Computed values

1. barium strontium calcium iodide BaSrCa₂I₈ [Immm, orthorhombic]: HSE12+SOC (remark: doubtful: it includes the strain energy of another functional's geometry) energy of mixing from SrCaI4 and BaCaI4 in the Cmmm structure 1.536 meV/atom